Sn at the Ir(111)/TiN(111) coincidence interface with Ti-terminated TiN, most open Ir site, solute density 1/1.02 nm⁻², coincidence cell 16:13, twist 13.9°, ε(TiN) = 0.8%, 0.8%; r²SCAN (remark: not checked against measurements; an idealized interface, with no sites tried inside the TiN); solute segregation energy, referenced to a substitutional site in bulk Ir (negative values favour segregation): 0.25 eV